Simulation summary

We ran DFT (r2SCAN) on a-Ti<sub>0.50</sub>Si<sub>0.50</sub>/Si (wide contact sample 1, dopant: Sb_Si, plane 5, site 8, NN: 4 Si) and found that its dopant-induced volume change ΔV is 3.78 Å^3, its residual energy after dopant removal is 0.024 eV and its absolute residual volume change after dopant removal is 2.4 Å^3.
When an amorphous Ti<sub>0.50</sub>Si<sub>0.50</sub> contact on Si (sample 14) with P in place of the Si atom at site 11 in the film (adjacent to 8 Ti and 1 Si) is calculated with a tunnelling model on HSE06 with spin–orbit coupling, the log10 of the specific contact resistivity in Ω·cm² is -9.13.
When O/Ru(0001) at +2% strain after exposure to 1000 L of O<sub>2</sub> at 600 K is calculated with r²SCAN (VASP), the E<sub>ads</sub> of the last O atoms is -1.77 eV and the mean adsorption energy of oxygen is -2.52 eV.
When substitutional Ga on Si site 1 (2 Ge and 2 Si neighbours) in plane 2 of the a-Ti<sub>0.50</sub>(Si,Ge)0.50/Si<sub>0.5</sub>Ge<sub>0.5</sub> contact (wide sample 7) is calculated with r²SCAN (VASP, relaxed, k points: 3), the ΔE<sub>seg</sub> (bulk reference) is -0.59 eV, the electron SBH shift is 0.103 eV and the dopant-induced volume change ΔV is 0.540 Å^3.
We ran a tunnelling model on HSE06 with spin–orbit coupling on the tin impurity in a cavity of the amorphous Ti<sub>0.50</sub>Si<sub>0.50</sub> overlayer at its contact with the silicon substrate (site 1, neighbouring 1 Ti and 8 Si, sample 1) and found that its log10 of the specific contact resistivity in Ω·cm² is -9.25.
When oxygen diffusion along O–V(replacing Si⁴⁺)–CH<sub>2</sub>(replacing O) around site 63 in a-SiO<sub>2</sub> with an O vacancy (Si–O–Si bond angles of 127° and 147°) is calculated with r²SCAN (VASP, relaxed, force limit: 0.015, mesh: 1), the activation energy for migration is 0.0900 eV.
We ran DFT (r2SCAN) on a Σ3(111) grain boundary in Mo with S at interstitial site 1 and found that its excess free volume is 0.936 Å and its specific grain boundary resistance is 1.252 fΩ m².
When oxygen on Cu(111) at +7.5% strain is calculated with BEEF-vdW (VASP, free layers: 3, k points: 16, layers: 6), the adsorption energy of oxygen at a coverage of 1/4 ML is -1.73 eV and the energy of adsorption of additional oxygen from 1/4 up to 1/2 monolayer coverage is -0.69 eV.
When As hopping along O-Si⁴⁺-O at a Si(111)/SiO2 interface, model A (around 14: Si-O-Si 139° and 118°) is calculated with hybrid DFT (HSE06), the defect formation energy relative to the atom in c-Si is 6.05 eV.
We ran HSE06 with spin–orbit coupling on the Si/amorphous Co<sub>0.50</sub>Si<sub>0.50</sub> interface (sample 2) with S in place of Si at site 4 of layer 2 (neighboring atoms: 1 Co and 4 Si) and found that its ΔE<sub>seg</sub> (bulk reference) is -1.86 eV and its electron SBH shift is -0.660 eV.
We ran kinetic Monte Carlo on r²SCAN (VASP) on oxygen on the Ir(111)-supported Pt monolayer following 3 L O<sub>2</sub> exposure at 250 K and found that its oxygen coverage θ<sub>O</sub> is 0.00 ML.
When a (11-23) grain boundary in Ru with O in hole 1 is calculated with r²SCAN (CP2K, on a learned potential's structure, mesh ang: 28, transmission mesh ang: 130), the specific grain boundary resistance is 0.655 fΩ m².
When the P-for-Si substitution in layer 1 of a-Ti<sub>0.33</sub>(Si,Ge)0.67/Si<sub>0.5</sub>Ge<sub>0.5</sub> interface sample 2 (site 1, NN: 2 Ge + 2 Si) is calculated with r²SCAN (VASP, relaxed), the ΔE<sub>seg</sub> (bulk reference) is -0.9 eV, the electron SBH shift is -0.254 eV and the dopant-induced volume change ΔV is -1.43 Å^3.
We ran RPA (GPAW) on atomic oxygen on a +3% strained Fe(110) surface and found that its adsorption energy of oxygen at a coverage of 1/4 ML is -2.88 eV.
We ran HSE06 (VASP, unrelaxed, spin orbit: False) on In substituting for Ge at the interface of amorphous Ti<sub>0.50</sub>(Si,Ge)0.50 on Si<sub>0.5</sub>Ge<sub>0.5</sub> (plane 1, site 4, 3 Ti and 3 Si neighbors, wide sample 4) and found that its ΔE<sub>seg</sub> (bulk reference) is -0.9 eV and its electron SBH shift is 0.012 eV.
When an O adlayer on a monolayer Re film on Ru(0001) under an imposed strain of +4% is calculated with the mean of r²SCAN and BEEF-vdW, the adsorption energy of oxygen at a coverage of 1/4 ML is -3.68 eV, the change in surface work function upon adsorption of 1/4 ML is 0.02 eV and the ΔE for exchanging the top two layers in the presence of oxygen is 0.020 eV atom⁻¹.